Calculated properties

Ag3Co4Si4 (space group I-43m)
functional: r2SCAN meta-GGA
volumetric mass density: 6.985 g/cm³
avg. NN distance rNN: 2.328 Å
a-axis length: 6.835 Å
avg. NN distance at the Ag site (8 neighbors): 2.812 Å

LuAl (space group Pm-3m), +0.8% strain applied along the [001] axis
functional: r2SCAN meta-GGA
volumetric mass density: 7.860 g/cm³
avg. NN distance rNN: 3.026 Å
shortest Al nearest-neighbour distance: 3.026 Å
maximum first-shell bond length around aluminum: 3.026 Å
mean transverse normal strain: -0.321 %

LiGaSTe (space group Cc)
functional: HSE06 hybrid DFT
volumetric mass density: 3.984 g/cm³
avg. NN distance rNN: 2.417 Å
a-axis length: 8.443 Å
b: 8.476 Å
lattice parameter c: 6.781 Å
lattice parameter β (conventional cell): 125.7 °

Ir3P3I5Cl (space group P31m)
functional: r²SCAN+D3(BJ)
volumetric mass density: 7.454 g/cm³
avg. NN distance rNN: 2.452 Å
a-axis length: 6.394 Å
lattice parameter c: 8.428 Å
mean separation ⟨d⟩ between iridium and its 6 closest neighbors: 2.534 Å

Ca2CuS3 (space group Immm)
functional: r2SCAN meta-GGA
volumetric mass density: 3.173 g/cm³
avg. NN distance rNN: 2.463 Å
a-axis length: 3.816 Å
b: 4.538 Å
lattice parameter c: 14.50 Å
avg. NN distance at the Ca site (7 neighbors): 2.917 Å

Zr2AuAg (space group Pmm2)
functional: r2SCAN meta-GGA
volumetric mass density: 10.33 g/cm³
avg. NN distance rNN: 2.939 Å
a-axis length: 3.021 Å
b: 4.962 Å
lattice parameter c: 5.226 Å
avg. NN distance at the Ag site (12 neighbors): 3.022 Å

AgCoPd2As2 (space group P-4m2)
functional: r2SCAN meta-GGA
volumetric mass density: 9.328 g/cm³
avg. NN distance rNN: 2.510 Å
a-axis length: 3.838 Å
lattice parameter c: 6.398 Å
avg. NN distance at the Ag site (12 neighbors): 2.738 Å

BSe (space group P-3m1)
functional: r²SCAN+D3(BJ)
volumetric mass density: 4.596 g/cm³
avg. NN distance rNN: 1.885 Å
a-axis length: 3.253 Å
lattice parameter c: 7.080 Å
avg. NN distance at the Se site (3 neighbors): 2.091 Å

Ca2Pt2CoNiP4 (space group C222)
functional: r2SCAN meta-GGA
volumetric mass density: 7.621 g/cm³
avg. NN distance rNN: 2.463 Å
a-axis length: 5.682 Å
b: 9.601 Å
lattice parameter c: 5.687 Å
avg. NN distance at the Pt site (4 neighbors): 2.379 Å

LuSi2TaO8 (space group I-4)
functional: r2SCAN meta-GGA
volumetric mass density: 7.661 g/cm³
avg. NN distance rNN: 1.729 Å
a-axis length: 4.712 Å
lattice parameter c: 10.54 Å
avg. NN distance at the Lu site (8 neighbors): 2.275 Å

L12 MnNi3 (space group Pm-3m), -1.6% biaxial strain in the (001) plane
functional: r2SCAN meta-GGA
volumetric mass density: 8.718 g/cm³
avg. NN distance rNN: 2.469 Å
shortest Ni nearest-neighbour distance: 2.469 Å
maximum first-shell bond length around nickel: 2.511 Å
εzz (z normal to the (001) plane): 1.750 %

Pb6SiO8 (space group F-43m)
functional: HSE06 hybrid DFT
volumetric mass density: 7.630 g/cm³
avg. NN distance rNN: 1.995 Å
a-axis length: 10.68 Å
avg. NN distance at the Pb site (2 neighbors): 2.166 Å

TiReS2Te2 (space group P3m1)
functional: r²SCAN+D3(BJ)
volumetric mass density: 6.857 g/cm³
avg. NN distance rNN: 2.514 Å
a-axis length: 3.483 Å
lattice parameter c: 12.75 Å
avg. NN distance at the Re site (6 neighbors): 2.547 Å

Hf3TeSe2H3I3 (space group Cm)
functional: HSE06+D3
volumetric mass density: 7.858 g/cm³
avg. NN distance rNN: 2.450 Å
a-axis length: 6.340 Å
b: 10.98 Å
lattice parameter c: 7.606 Å
lattice parameter β (conventional cell): 106.0 °

Zr2VMo (space group Fm-3m)
functional: r2SCAN meta-GGA
remark: not the ground state
volumetric mass density: 7.218 g/cm³
avg. NN distance rNN: 2.909 Å
a-axis length: 6.717 Å
avg. NN distance at the Zr site (8 neighbors): 2.909 Å

LaPdCo4 (space group Cmmm)
functional: r2SCAN meta-GGA
volumetric mass density: 8.578 g/cm³
avg. NN distance rNN: 2.531 Å
a-axis length: 4.781 Å
b: 9.741 Å
lattice parameter c: 3.999 Å
d_avg (Co site to first-shell neighbours): 2.585 Å

PbHg4S4Se (space group R3m)
functional: r2SCAN meta-GGA
volumetric mass density: 7.144 g/cm³
avg. NN distance rNN: 2.603 Å
a-axis length: 4.229 Å
lattice parameter c: 54.79 Å
avg. NN distance at the Pb site (4 neighbors): 2.928 Å

MoVS4 (space group P2/m)
functional: rVV10
volumetric mass density: 4.234 g/cm³
avg. NN distance rNN: 2.393 Å
a-axis length: 5.622 Å
b: 3.244 Å
lattice parameter c: 5.916 Å
lattice parameter β (conventional cell): 90.03 °

Hf2SnN (space group R-3m)
functional: r2SCAN meta-GGA
volumetric mass density: 12.10 g/cm³
avg. NN distance rNN: 2.453 Å
a-axis length: 3.253 Å
lattice parameter c: 22.00 Å
avg. NN distance at the Hf site (3 neighbors): 2.246 Å

LaLu2In (space group P4/mmm)
functional: DFT (PBEsol)
volumetric mass density: 9.082 g/cm³
avg. NN distance rNN: 3.258 Å
a-axis length: 3.513 Å
lattice parameter c: 8.941 Å
avg. NN distance at the Lu site (13 neighbors): 3.445 Å

KInW2O8 (space group P-3m1)
functional: r2SCAN meta-GGA
volumetric mass density: 5.050 g/cm³
avg. NN distance rNN: 1.887 Å
a-axis length: 5.853 Å
lattice parameter c: 7.199 Å
avg. NN distance at the K site (20 neighbors): 3.367 Å

c-Hf3N4, -3% strain applied along the [110] axis
functional: r2SCAN meta-GGA
volumetric mass density: 13.17 g/cm³
avg. NN distance rNN: 2.169 Å
shortest Hf nearest-neighbour distance: 2.169 Å
maximum first-shell bond length around hafnium: 2.520 Å
mean transverse normal strain: 0.933 %
measured: unstrained Hf3N4 (cubic (c-Hf3N4), I-43d): density 13.06 g/cm³

Hf2Nb2Cu (space group I4/mmm)
functional: r2SCAN meta-GGA
volumetric mass density: 11.03 g/cm³
avg. NN distance rNN: 2.826 Å
a-axis length: 3.320 Å
lattice parameter c: 16.56 Å
avg. NN distance at the Cu site (8 neighbors): 2.845 Å

Ti3Ag (space group Pm-3n), under biaxial strain of -1% in the (001) plane
functional: r2SCAN meta-GGA
volumetric mass density: 6.321 g/cm³
avg. NN distance rNN: 2.613 Å
shortest Ti nearest-neighbour distance: 2.520 Å
maximum first-shell bond length around titanium: 3.142 Å
εzz (z normal to the (001) plane): 0.714 %

Ga7P3Bi3Sb (space group R3m)
functional: r2SCAN meta-GGA
volumetric mass density: 6.009 g/cm³
avg. NN distance rNN: 2.503 Å
a-axis length: 4.193 Å
lattice parameter c: 72.38 Å
avg. NN distance at the Bi site (4 neighbors): 2.670 Å

CsBrF2 (space group P6_3/mmc)
functional: r2SCAN meta-GGA
volumetric mass density: 3.348 g/cm³
avg. NN distance rNN: 2.234 Å
a-axis length: 4.958 Å
lattice parameter c: 11.69 Å
avg. NN distance at the Cs site (6 neighbors): 3.015 Å

ordered Mg0.5Zn0.5GeP2 (space group I-4)
functional: r2SCAN meta-GGA
volumetric mass density: 3.549 g/cm³
avg. NN distance rNN: 2.360 Å
a-axis length: 5.586 Å
lattice parameter c: 10.76 Å
avg. NN distance at the Zn site (4 neighbors): 2.394 Å

InGa2N3 (space group P3m1)
functional: r2SCAN meta-GGA
volumetric mass density: 6.439 g/cm³
avg. NN distance rNN: 1.970 Å
a-axis length: 3.297 Å
lattice parameter c: 16.23 Å
avg. NN distance at the Ga site (4 neighbors): 1.982 Å

PSeCl (space group P3m1)
functional: HSE06+D3
volumetric mass density: 3.634 g/cm³
avg. NN distance rNN: 2.511 Å
a-axis length: 3.552 Å
lattice parameter c: 6.081 Å
avg. NN distance at the P site (6 neighbors): 2.533 Å

InGa3PAs3 (space group Pmm2)
functional: r2SCAN meta-GGA
volumetric mass density: 5.136 g/cm³
avg. NN distance rNN: 2.455 Å
a-axis length: 4.035 Å
b: 4.036 Å
lattice parameter c: 11.51 Å
avg. NN distance at the As site (4 neighbors): 2.504 Å

Ta2MoN3 (space group P-62c)
functional: r2SCAN meta-GGA
volumetric mass density: 12.34 g/cm³
avg. NN distance rNN: 2.065 Å
a-axis length: 5.186 Å
lattice parameter c: 5.776 Å
avg. NN distance at the Mo site (6 neighbors): 2.158 Å

rock salt ScSe, under biaxial strain of -2% in the (001) plane
functional: r2SCAN meta-GGA
volumetric mass density: 5.242 g/cm³
avg. NN distance rNN: 2.675 Å
shortest Sc nearest-neighbour distance: 2.675 Å
maximum first-shell bond length around scandium: 2.742 Å
εzz (z normal to the (001) plane): 0.447 %